Relaxed structures from a DFT study of F on O's site in a stack of amorphous HfO2 between Ru(0001) electrodes

They can include metastable forms and reference structures, such as a clean host or a free molecule. Learned potentials proposed many of the starting structures, and made any amorphous part.

A periodic cell (FHf43O85Ru75), relaxed in r2SCAN:
204
Lattice="9.7515 0 0 0.3751 9.7442 0 0.8912 0.2495 27.3937" pbc="T T T"
Ru 9.478 0.317 0.03
Ru 2.329 0.956 0.034
Ru 7.581 2.279 0.027
Ru 5.77 4.164 0
Ru 8.319 4.8 0.046
Ru 9.088 7.392 0.016
Ru 0.412 2.824 0.106
Ru 3.846 0.483 2.035
Ru 6.456 1.14 2.024
Ru 4.585 3.095 2.019
Ru 2.717 5.068 1.978
Ru 5.33 5.721 1.99
Ru 7.952 6.34 2.034
Ru 0.841 6.981 2.023
Ru 3.475 7.64 1.996
Ru 6.099 8.293 1.987
Ru 8.704 8.932 2.049
Ru 9.086 1.778 2.119
Ru 1.963 2.437 2.132
Ru 7.223 3.727 2.118
Ru 9.849 4.404 2.103
Ru 1.598 9.587 2.054
Ru 9.458 0.261 4.212
Ru 2.358 0.911 4.199
Ru 4.976 1.571 4.174
Ru 7.586 2.203 4.199
Ru 0.463 2.877 4.203
Ru 3.094 3.573 4.169
Ru 5.705 4.215 4.154
Ru 8.349 4.846 4.193
Ru 1.247 5.497 4.19
Ru 3.844 6.131 4.174
Ru 6.461 6.787 4.179
Ru 9.101 7.432 4.195
Ru 1.973 8.071 4.199
Ru 4.604 8.723 4.183
Ru 7.209 9.369 4.185
Ru 3.837 0.47 6.34
Ru 6.47 1.139 6.347
Ru 9.087 1.782 6.34
Ru 1.986 2.439 6.282
Ru 4.598 3.107 6.276
Ru 7.194 3.733 6.287
Ru 9.841 4.404 6.315
Ru 2.723 5.053 6.337
Ru 7.973 6.325 6.327
Ru 3.474 7.643 6.332
Ru 1.576 9.592 6.346
Ru 5.346 5.699 6.356
Ru 0.838 6.998 6.367
Ru 6.072 8.295 6.357
Ru 8.698 8.938 6.372
Ru 0.557 2.872 8.313
Ru 3.149 3.534 8.308
Ru 2.355 0.938 8.425
Ru 4.982 1.655 8.355
Ru 7.533 2.26 8.367
Ru 5.702 4.167 8.361
Ru 8.343 4.74 8.359
Ru 6.519 6.798 8.425
Ru 9.081 7.386 8.4
Ru 1.974 8.112 8.382
Ru 4.546 8.723 8.442
Ru 7.129 9.443 8.436
Ru 9.443 0.214 8.487
Ru 1.215 5.474 8.451
Ru 3.839 6.111 8.499
O 1.691 2.177 10.089
O 8.679 3.55 10.259
O 7.601 7.106 10.344
O 6.441 0.284 10.534
O 1.215 5.288 10.638
O 3.662 5.905 10.811
O 9.196 0.195 10.897
Hf 2.083 7.294 10.93
Hf 8.857 5.525 10.981
Hf 9.722 2.081 11.071
Hf 2.721 3.817 11.148
Hf 5.63 6.32 11.083
Hf 4.461 0.233 11.172
O 4.039 2.182 11.604
O 6.943 4.941 11.642
Hf 8.083 8.761 11.551
O 9.88 7.364 11.675
O 2.971 9.032 11.69
O 5.787 8.185 11.871
O 1.11 3.186 12.299
O 3.427 4.243 12.969
O 9.139 4.955 12.979
O 5.3 6.084 13.191
O 2.214 7.042 13.185
O 7.942 7.148 13.177
O 4.423 0.322 13.346
F 9.064 1.771 13.337
O 7.592 9.585 13.398
Hf 4.331 2.472 13.733
O 6.193 3.104 13.702
Hf 7.16 4.815 13.723
Hf 9.982 6.691 13.776
Hf 2.808 9.293 13.774
O 2.16 1.56 13.9
Hf 6.165 7.98 13.932
Hf 3.551 5.877 14.333
Hf 0.811 3.005 14.383
O 10.368 8.79 14.425
O 1.441 5.018 14.611
O 4.234 7.959 14.668
Hf 8.305 0.513 14.959
O 8.574 3.881 15.226
O 6.718 6.197 15.194
O 4.213 4.242 15.31
O 4.325 1.619 15.69
O 9.522 6.636 15.829
O 9.805 1.611 15.922
O 6.455 8.733 15.857
O 2.636 9.49 15.875
O 2.569 6.771 16.179
O 7.234 1.544 16.264
O 1.899 3.135 16.255
Hf 4.619 9.473 16.461
Hf 1.116 8.338 16.563
O 8.835 8.957 16.562
Hf 1.315 5.139 16.7
Hf 7.544 7.079 16.782
Hf 4.017 3.172 16.975
Hf 7.945 3.377 17.053
O 5.923 3.577 17.701
O 5.339 6.537 17.664
Hf 0.971 1.936 17.832
O 3.065 4.797 17.841
O 7.83 5.361 17.841
O 9.909 3.944 17.94
Hf 7.397 0.298 18.034
O 5.436 0.678 17.984
O 1.007 6.686 18.103
O 3.832 8.772 18.134
O 1.065 9.637 18.182
O 2.98 1.832 18.274
Hf 3.339 6.818 18.386
O 8.512 1.966 18.481
O 7.446 8.118 18.543
Hf 6.009 5.205 18.99
Hf 4.308 0.809 19.675
Hf 9.604 5.518 19.766
O 4.313 6.059 20.042
O 2.429 7.578 20.058
O 8.609 9.763 20.083
O 7.342 6.14 20.222
Hf 1.023 9.024 20.225
O 1.565 4.828 20.319
O 10.407 1.59 20.405
O 8.459 3.942 20.364
O 5.533 8.78 20.413
O 9.502 7.452 20.463
O 6.149 1.465 20.611
O 5.623 4.074 20.647
Hf 7.445 8.098 20.729
Hf 8.348 2.002 20.832
O 3.19 9.741 20.791
O 3.611 2.472 20.885
Hf 3.242 4.555 21.316
Hf 4.02 7.788 21.392
Hf 7.025 5.024 21.976
Hf 2.013 1.458 22.083
Hf 5.339 2.424 22.238
O 5.923 6.879 22.164
O 1.231 9.302 22.223
O 8.898 5.664 22.431
O 2.979 6.238 22.429
O 7.323 3.031 22.458
O 2.04 3.453 22.709
O 7.711 8.615 22.748
O 8.885 1.286 22.761
O 4.806 4.257 22.918
O 3.98 1.16 22.999
O 4.076 8.349 23.362
Hf 9.438 9.108 23.593
O 10.403 7.393 24.023
O 6.979 5.35 24.079
Hf 6.21 7.481 24.127
O 1.724 1.288 24.16
Hf 2.67 6.9 24.311
Hf 8.007 2.233 24.39
O 6 2.363 24.428
O 9.379 3.686 24.438
Hf 9.156 5.791 24.39
Hf 1.655 3.256 24.746
Hf 3.544 0.242 24.757
Hf 5.364 4.305 24.955
O 4.626 6.31 25.029
O 1.597 5.34 25.057
O 7.984 7.389 25.145
O 8.479 0.425 25.198
O 5.697 9.104 25.236
O 3.577 3.519 25.286
O 2.609 8.597 25.386
Ru 5.873 1.868 27.341
Ru 2.022 5.671 27.311
Ru 4.724 6.356 27.272
Ru 7.443 7.024 27.269
Ru 5.514 9.008 27.32
Ru 8.167 9.684 27.318
Ru 3.892 3.73 27.37
Ru 2.834 8.367 27.391

A periodic cell (FHf43O85Ru75), relaxed in r2SCAN:
204
Lattice="9.7515 0 0 0.3751 9.7442 0 0.8912 0.2495 27.3937" pbc="T T T"
Ru 9.463 0.298 0.022
Ru 2.312 0.94 0.034
Ru 7.57 2.266 0.025
Ru 5.767 4.149 0.009
Ru 8.304 4.793 0.032
Ru 9.07 7.368 0.017
Ru 0.399 2.806 0.103
Ru 3.833 0.465 2.03
Ru 6.44 1.119 2.015
Ru 4.571 3.073 2.018
Ru 2.703 5.048 1.977
Ru 5.313 5.702 1.993
Ru 7.936 6.316 2.03
Ru 0.825 6.961 2.019
Ru 3.461 7.621 1.993
Ru 6.081 8.277 1.984
Ru 8.688 8.917 2.046
Ru 1.583 9.567 2.046
Ru 9.071 1.758 2.11
Ru 1.947 2.419 2.127
Ru 7.211 3.705 2.128
Ru 9.833 4.383 2.1
Ru 9.443 0.24 4.199
Ru 2.344 0.892 4.192
Ru 4.959 1.547 4.166
Ru 7.569 2.179 4.192
Ru 0.449 2.855 4.2
Ru 3.077 3.549 4.165
Ru 5.687 4.193 4.15
Ru 8.335 4.821 4.186
Ru 1.23 5.475 4.181
Ru 3.831 6.11 4.17
Ru 6.445 6.765 4.175
Ru 9.086 7.406 4.184
Ru 1.958 8.046 4.187
Ru 4.587 8.7 4.176
Ru 7.19 9.346 4.181
Ru 3.824 0.446 6.337
Ru 6.445 1.113 6.337
Ru 9.073 1.767 6.316
Ru 1.976 2.42 6.289
Ru 4.581 3.079 6.26
Ru 7.173 3.712 6.28
Ru 9.83 4.382 6.312
Ru 2.701 5.029 6.328
Ru 5.327 5.675 6.349
Ru 7.956 6.296 6.311
Ru 3.451 7.615 6.327
Ru 8.676 8.904 6.336
Ru 1.576 9.562 6.309
Ru 0.828 6.971 6.356
Ru 6.048 8.267 6.35
Ru 0.559 2.846 8.322
Ru 3.125 3.528 8.31
Ru 5.678 4.133 8.349
Ru 8.322 4.687 8.342
Ru 9.434 0.185 8.362
Ru 2.32 0.917 8.421
Ru 4.954 1.625 8.351
Ru 7.498 2.238 8.354
Ru 6.517 6.772 8.423
Ru 9.027 7.363 8.385
Ru 1.977 8.085 8.371
Ru 7.12 9.413 8.409
Ru 1.199 5.439 8.452
Ru 3.8 6.075 8.501
Ru 4.543 8.688 8.453
O 1.538 2.023 10.14
O 8.581 3.534 10.225
O 7.762 7.144 10.247
O 9.732 9.745 10.384
O 6.542 0.362 10.547
O 1.137 5.249 10.679
O 3.598 5.776 10.837
Hf 2.042 7.182 10.937
Hf 9.454 1.923 11.05
Hf 8.791 5.501 10.975
Hf 5.548 6.312 10.994
Hf 4.548 0.132 11.081
Hf 2.555 3.616 11.124
O 3.975 2.054 11.503
O 6.843 4.969 11.548
Hf 8.259 8.91 11.536
O 3.129 8.838 11.702
O 9.796 7.382 11.777
O 6.03 8.112 11.823
O 0.854 3.128 12.227
O 8.64 0.823 12.588
O 8.734 5.375 13.058
O 5.184 6.026 13.108
O 2.136 6.906 13.11
O 3.125 3.924 13.158
O 4.704 0.219 13.292
O 6.195 2.895 13.386
Hf 4.401 2.255 13.614
O 8.023 8.578 13.622
O 2.303 1.37 13.709
Hf 6.85 4.716 13.75
Hf 2.764 9.102 13.75
Hf 9.962 6.734 13.863
Hf 6.021 8.006 13.901
F 8.966 2.626 14.042
Hf 1.2 2.92 14.266
Hf 3.477 5.803 14.318
O 0.807 8.76 14.397
O 4.13 7.835 14.485
O 1.258 5.022 14.612
Hf 8.515 0.597 14.696
O 6.852 6.484 14.912
O 4.603 4.425 15.279
O 7.815 4.209 15.41
O 4.412 1.745 15.63
O 10.114 1.438 15.782
O 9.535 6.658 15.904
O 6.276 8.758 15.895
O 2.772 9.456 15.892
O 2.608 6.725 16.013
O 7.427 1.55 16.119
O 2.116 3.224 16.134
O 8.869 8.975 16.395
Hf 1.14 8.396 16.569
Hf 4.665 9.692 16.589
Hf 1.276 5.23 16.723
Hf 7.476 7.089 16.74
Hf 4.106 3.339 16.905
Hf 7.858 3.46 17.141
Hf 1.059 1.938 17.621
O 9.892 3.814 17.6
O 5.393 6.532 17.622
O 3.073 4.864 17.821
Hf 7.534 0.324 17.86
O 5.902 3.589 17.881
O 7.799 5.444 17.871
O 5.584 0.785 18.029
O 1.24 6.895 18.001
O 3.097 1.815 18.14
O 3.961 8.839 18.25
O 1.105 9.696 18.182
Hf 3.377 6.887 18.385
O 8.592 1.932 18.453
O 7.497 8.168 18.49
Hf 6.077 5.29 19.034
Hf 4.357 0.818 19.672
O 4.338 6.12 20.027
O 8.679 9.789 20.034
O 2.43 7.595 20.09
O 8.379 3.945 20.246
Hf 1.069 9.092 20.25
O 1.641 4.763 20.338
O 7.35 6.225 20.367
Hf 9.614 5.513 20.534
O 5.539 8.789 20.479
O 10.396 1.616 20.562
O 9.541 7.533 20.6
Hf 7.487 8.236 20.648
O 6.186 1.444 20.684
O 5.575 4.138 20.696
Hf 8.343 2.006 20.799
O 3.196 9.773 20.788
O 3.666 2.452 20.91
Hf 3.349 4.552 21.314
Hf 3.999 7.804 21.427
Hf 6.885 5.053 22.045
Hf 2.058 1.473 22.106
Hf 5.376 2.381 22.299
O 5.757 6.811 22.287
O 1.261 9.31 22.279
O 8.972 5.478 22.426
O 2.966 6.215 22.429
O 7.352 3.072 22.46
O 8.716 1.167 22.735
O 2.119 3.464 22.737
O 7.692 8.482 22.734
O 4.868 4.243 22.961
O 4.014 1.137 23.058
O 4.001 8.352 23.401
Hf 9.421 9.041 23.582
O 10.369 7.285 23.952
O 7.023 5.37 24.114
O 1.716 1.301 24.167
Hf 6.2 7.489 24.164
Hf 2.659 6.88 24.31
Hf 8.038 2.188 24.377
O 9.405 3.644 24.432
O 6.044 2.358 24.453
Hf 9.157 5.755 24.543
Hf 1.687 3.257 24.757
Hf 3.853 9.956 24.789
Hf 5.397 4.298 25.005
O 4.617 6.292 25.042
O 1.61 5.325 25.1
O 8.531 0.377 25.201
O 8.001 7.4 25.173
O 5.672 9.119 25.235
O 3.612 3.509 25.295
O 2.497 8.577 25.387
Ru 5.86 1.848 27.334
Ru 2.01 5.652 27.315
Ru 4.708 6.343 27.271
Ru 7.421 7.012 27.277
Ru 5.497 8.994 27.317
Ru 8.156 9.665 27.317
Ru 3.881 3.711 27.376
Ru 2.812 8.344 27.387

A periodic cell (FHf43O85Ru75), relaxed in r2SCAN:
204
Lattice="9.7515 0 0 0.3751 9.7442 0 0.8912 0.2495 27.3937" pbc="T T T"
Ru 9.446 0.296 0.033
Ru 2.304 0.937 0.048
Ru 7.546 2.258 0.037
Ru 5.738 4.142 0.011
Ru 9.054 7.368 0.02
Ru 1.915 8.1 0.002
Ru 0.38 2.805 0.112
Ru 8.289 4.778 0.051
Ru 3.814 0.458 2.046
Ru 6.423 1.118 2.036
Ru 4.552 3.074 2.029
Ru 2.686 5.044 1.985
Ru 5.297 5.697 2.004
Ru 7.919 6.317 2.04
Ru 0.809 6.959 2.028
Ru 3.441 7.616 2.006
Ru 6.065 8.269 1.998
Ru 9.049 1.756 2.126
Ru 1.93 2.417 2.133
Ru 7.189 3.704 2.124
Ru 9.814 4.383 2.109
Ru 8.671 8.908 2.056
Ru 1.563 9.562 2.062
Ru 9.422 0.234 4.208
Ru 2.325 0.882 4.195
Ru 4.939 1.548 4.183
Ru 7.546 2.183 4.206
Ru 0.426 2.857 4.202
Ru 3.062 3.549 4.182
Ru 5.667 4.185 4.169
Ru 8.312 4.82 4.203
Ru 1.215 5.471 4.192
Ru 3.807 6.101 4.189
Ru 6.427 6.762 4.19
Ru 9.065 7.407 4.203
Ru 1.938 8.044 4.206
Ru 4.569 8.698 4.193
Ru 7.175 9.342 4.191
Ru 3.794 0.443 6.346
Ru 6.433 1.111 6.35
Ru 9.045 1.752 6.335
Ru 1.948 2.401 6.256
Ru 4.56 3.093 6.319
Ru 7.154 3.711 6.304
Ru 9.806 4.386 6.317
Ru 7.937 6.298 6.335
Ru 3.44 7.611 6.342
Ru 1.541 9.566 6.347
Ru 2.691 5.021 6.375
Ru 5.314 5.674 6.376
Ru 0.8 6.969 6.37
Ru 6.04 8.268 6.362
Ru 8.669 8.913 6.375
Ru 0.497 2.85 8.277
Ru 2.332 0.872 8.422
Ru 4.959 1.613 8.364
Ru 7.491 2.228 8.364
Ru 3.081 3.464 8.365
Ru 5.672 4.14 8.381
Ru 8.32 4.696 8.387
Ru 6.486 6.772 8.437
Ru 9.036 7.37 8.414
Ru 1.939 8.087 8.383
Ru 7.106 9.415 8.436
Ru 9.423 0.2 8.496
Ru 1.184 5.469 8.455
Ru 3.817 6.091 8.503
Ru 4.52 8.692 8.45
O 1.833 2.409 9.93
O 8.688 3.585 10.329
O 7.637 7.144 10.341
O 6.454 0.317 10.529
O 1.235 5.332 10.649
O 3.678 5.951 10.848
O 9.211 0.264 10.906
Hf 2.099 7.35 10.937
Hf 9.837 2.125 10.966
Hf 8.877 5.555 10.994
Hf 5.652 6.372 11.096
Hf 4.483 0.282 11.188
Hf 2.784 3.924 11.187
O 4.054 2.238 11.614
Hf 8.108 8.809 11.553
O 6.96 4.996 11.662
O 9.906 7.417 11.691
O 2.978 9.096 11.698
O 5.818 8.231 11.883
O 1.169 3.19 12.267
O 3.454 4.288 13.016
O 9.181 4.981 12.99
O 5.318 6.134 13.209
O 2.246 7.09 13.199
O 7.968 7.175 13.185
O 4.446 0.37 13.349
F 9.09 1.821 13.357
O 7.619 9.617 13.406
O 6.213 3.15 13.72
Hf 7.19 4.856 13.737
Hf 4.356 2.509 13.753
Hf 10.011 6.733 13.782
Hf 2.823 9.337 13.79
O 2.183 1.603 13.916
Hf 6.194 8.016 13.947
Hf 0.829 3.05 14.367
Hf 3.579 5.929 14.368
O 10.395 8.832 14.434
O 1.466 5.063 14.617
O 4.258 8.014 14.687
Hf 8.335 0.563 14.957
O 8.595 3.929 15.241
O 6.739 6.238 15.206
O 4.244 4.294 15.34
O 4.345 1.656 15.702
O 9.543 6.676 15.834
O 9.828 1.656 15.926
O 6.473 8.766 15.875
O 2.651 9.532 15.891
O 2.589 6.809 16.196
O 7.254 1.58 16.265
O 1.917 3.176 16.255
Hf 4.636 9.508 16.474
Hf 1.132 8.375 16.575
O 8.856 8.997 16.564
Hf 1.326 5.172 16.706
Hf 7.573 7.116 16.791
Hf 4.031 3.211 16.988
Hf 7.959 3.411 17.063
O 5.94 3.61 17.713
O 5.345 6.565 17.677
Hf 0.987 1.971 17.827
O 9.924 3.975 17.947
O 3.069 4.829 17.857
O 7.847 5.397 17.853
Hf 7.412 0.33 18.035
O 5.453 0.713 17.994
O 1.013 6.721 18.109
O 3.85 8.808 18.149
O 1.079 9.672 18.192
O 2.992 1.863 18.279
Hf 3.352 6.85 18.396
O 8.527 1.996 18.487
O 7.461 8.15 18.549
Hf 6.02 5.238 19
Hf 4.315 0.829 19.681
Hf 9.609 5.546 19.771
O 4.319 6.084 20.053
O 2.436 7.604 20.064
O 8.618 9.792 20.09
O 7.349 6.173 20.234
Hf 1.031 9.052 20.233
O 1.567 4.852 20.329
O 10.411 1.614 20.426
O 8.46 3.971 20.368
O 5.539 8.801 20.424
O 9.51 7.479 20.474
O 6.155 1.486 20.621
O 5.627 4.1 20.654
Hf 7.454 8.13 20.741
Hf 8.354 2.029 20.839
O 3.195 9.763 20.798
O 3.616 2.493 20.894
Hf 3.245 4.577 21.323
Hf 4.024 7.81 21.403
Hf 7.028 5.048 21.983
Hf 2.02 1.48 22.091
Hf 5.342 2.442 22.246
O 5.921 6.897 22.178
O 1.24 9.32 22.233
O 8.897 5.684 22.445
O 2.976 6.26 22.436
O 7.326 3.054 22.464
O 2.039 3.472 22.718
O 8.881 1.304 22.768
O 7.719 8.626 22.764
O 4.797 4.272 22.926
O 3.984 1.174 23.007
O 4.078 8.362 23.377
Hf 9.448 9.131 23.599
O 10.394 7.408 24.041
O 6.971 5.362 24.088
Hf 6.2 7.491 24.142
O 1.723 1.303 24.166
Hf 2.662 6.914 24.319
Hf 8.003 2.248 24.397
O 5.998 2.375 24.426
O 9.372 3.703 24.449
Hf 9.147 5.806 24.405
Hf 3.54 0.256 24.765
Hf 1.649 3.27 24.754
Hf 5.355 4.313 24.961
O 4.615 6.315 25.039
O 1.594 5.351 25.066
O 8.485 0.441 25.209
O 7.968 7.39 25.174
O 3.572 3.519 25.29
O 5.69 9.113 25.253
O 2.602 8.61 25.391
Ru 1.993 5.653 27.312
Ru 4.695 6.342 27.281
Ru 7.409 7.002 27.285
Ru 5.483 8.987 27.334
Ru 8.133 9.661 27.33
Ru 5.837 1.847 27.353
Ru 3.861 3.707 27.377

A periodic cell (FHf43O85Ru75), relaxed in r2SCAN:
204
Lattice="9.7515 0 0 0.3751 9.7442 0 0.8912 0.2495 27.3937" pbc="T T T"
Ru 9.455 0.371 0.043
Ru 2.305 0.997 0.047
Ru 7.557 2.333 0.038
Ru 5.746 4.211 0.017
Ru 9.066 7.444 0.028
Ru 1.924 8.162 0.01
Ru 0.386 2.88 0.127
Ru 8.296 4.847 0.069
Ru 6.434 1.196 2.035
Ru 4.558 3.151 2.035
Ru 2.695 5.121 1.995
Ru 5.304 5.776 2.009
Ru 7.927 6.396 2.05
Ru 0.817 7.037 2.035
Ru 3.452 7.694 2.013
Ru 6.074 8.349 2
Ru 3.819 0.535 2.051
Ru 9.056 1.834 2.135
Ru 1.937 2.492 2.138
Ru 7.195 3.785 2.146
Ru 9.819 4.46 2.124
Ru 8.677 8.988 2.061
Ru 1.576 9.641 2.068
Ru 9.428 0.317 4.213
Ru 2.326 0.982 4.209
Ru 4.957 1.626 4.188
Ru 7.556 2.258 4.225
Ru 0.437 2.936 4.217
Ru 3.059 3.626 4.188
Ru 5.667 4.273 4.175
Ru 8.324 4.908 4.217
Ru 1.228 5.561 4.193
Ru 3.818 6.188 4.198
Ru 6.432 6.852 4.193
Ru 9.081 7.498 4.204
Ru 1.949 8.129 4.219
Ru 4.576 8.783 4.207
Ru 7.183 9.432 4.202
Ru 3.793 0.542 6.35
Ru 1.936 2.499 6.283
Ru 4.559 3.176 6.304
Ru 7.145 3.798 6.299
Ru 9.833 4.459 6.322
Ru 7.933 6.429 6.305
Ru 3.444 7.699 6.347
Ru 6.434 1.199 6.373
Ru 9.072 1.851 6.375
Ru 2.701 5.102 6.388
Ru 5.325 5.764 6.381
Ru 0.798 7.06 6.383
Ru 6.046 8.359 6.389
Ru 8.678 9.006 6.393
Ru 1.56 9.674 6.362
Ru 8.311 4.815 8.309
Ru 4.95 1.693 8.373
Ru 7.535 2.35 8.39
Ru 10.094 2.978 8.444
Ru 3.107 3.569 8.38
Ru 5.651 4.214 8.385
Ru 9.042 7.463 8.434
Ru 1.936 8.174 8.399
Ru 9.441 0.28 8.48
Ru 2.341 0.94 8.459
Ru 1.204 5.565 8.451
Ru 3.825 6.167 8.499
Ru 6.504 6.864 8.45
Ru 4.521 8.801 8.477
Ru 7.128 9.498 8.468
O 1.888 2.487 9.808
O 8.791 3.652 9.948
O 7.677 7.105 10.406
O 6.561 0.239 10.612
O 1.25 5.337 10.658
O 3.697 5.967 10.851
Hf 2.097 7.3 10.882
Hf 8.887 5.428 10.982
Hf 5.705 6.277 11.046
Hf 4.603 0.16 11.089
O 9.415 0.333 11.127
Hf 2.757 3.987 11.133
Hf 1.386 1.236 11.422
O 3.74 2.01 11.611
O 7 4.857 11.626
Hf 8.293 8.809 11.553
O 9.947 7.352 11.721
O 2.807 9.158 11.686
O 5.679 8.114 11.89
O 1.177 3.126 12.181
O 3.521 4.187 12.957
O 9.198 4.823 12.996
O 5.379 5.996 13.19
O 2.322 7.048 13.185
O 7.996 7.023 13.187
O 4.38 0.259 13.367
O 7.64 9.474 13.385
F 8.861 1.831 13.514
O 1.762 1.25 13.565
O 6.201 3.017 13.639
Hf 4.384 2.408 13.716
Hf 7.196 4.749 13.706
Hf 10.03 6.638 13.779
Hf 2.836 9.079 13.828
Hf 6.233 7.894 13.908
Hf 0.668 3.01 14.237
Hf 3.629 5.807 14.346
O 1.481 4.984 14.526
O 10.377 8.656 14.467
O 4.329 7.845 14.742
Hf 8.309 0.437 14.981
O 6.757 6.109 15.208
O 8.618 3.854 15.25
O 4.298 4.178 15.293
O 4.281 1.569 15.638
O 9.533 6.546 15.831
O 6.524 8.684 15.832
O 2.654 9.464 15.837
O 9.803 1.529 15.924
O 1.896 3.067 16.104
O 2.568 6.693 16.135
O 7.231 1.488 16.267
Hf 4.655 9.401 16.436
Hf 1.306 5.057 16.623
Hf 1.147 8.268 16.591
O 8.874 8.881 16.614
Hf 7.578 7.012 16.783
Hf 4.035 3.118 16.955
Hf 7.957 3.307 17.067
Hf 0.991 1.872 17.739
O 5.93 3.513 17.712
O 5.339 6.439 17.672
O 3.036 4.707 17.779
O 9.94 3.857 17.894
O 7.868 5.296 17.873
O 5.424 0.598 17.974
O 3.785 8.647 18.029
Hf 7.401 0.232 18.051
O 1.026 6.611 18.073
O 2.995 1.779 18.23
O 1.098 9.593 18.191
Hf 3.342 6.714 18.379
O 8.519 1.911 18.484
O 7.434 8.053 18.544
Hf 6.029 5.138 19.02
Hf 4.319 0.794 19.69
Hf 9.594 5.49 19.701
O 4.304 5.961 20.05
O 2.449 7.545 20.038
O 8.602 9.72 20.084
O 7.37 6.09 20.234
Hf 1.036 8.985 20.235
O 1.557 4.812 20.284
O 8.527 3.9 20.391
O 9.509 7.408 20.435
O 5.522 8.728 20.375
O 10.399 1.528 20.453
O 6.131 1.412 20.617
O 5.718 4.004 20.66
Hf 7.437 8.053 20.732
Hf 8.371 1.965 20.846
O 3.2 9.712 20.79
O 3.607 2.464 20.875
Hf 3.167 4.522 21.35
Hf 4.025 7.744 21.387
Hf 7.063 4.996 22.002
Hf 2.005 1.416 22.102
Hf 5.341 2.419 22.238
O 5.929 6.848 22.15
O 1.236 9.245 22.239
O 2.945 6.226 22.435
O 7.332 2.994 22.476
O 8.901 5.667 22.493
O 1.996 3.419 22.711
O 7.698 8.596 22.739
O 8.899 1.261 22.781
O 4.782 4.241 22.915
O 3.976 1.152 22.996
O 4.089 8.331 23.351
Hf 9.417 9.085 23.602
O 6.956 5.334 24.097
O 10.387 7.397 24.098
Hf 6.187 7.464 24.125
O 1.724 1.269 24.176
Hf 2.655 6.896 24.32
Hf 7.991 2.21 24.412
O 5.983 2.357 24.438
O 9.359 3.666 24.469
Hf 9.144 5.783 24.452
Hf 3.557 0.242 24.765
Hf 1.633 3.236 24.769
Hf 5.342 4.295 24.96
O 4.609 6.305 25.036
O 1.588 5.325 25.054
O 8.446 0.397 25.205
O 7.951 7.386 25.156
O 5.693 9.091 25.245
O 3.554 3.518 25.297
O 2.639 8.591 25.393
Ru 1.999 5.712 27.323
Ru 4.702 6.4 27.288
Ru 7.42 7.072 27.289
Ru 5.495 9.053 27.334
Ru 8.145 9.733 27.326
Ru 5.853 1.915 27.359
Ru 3.863 3.772 27.387
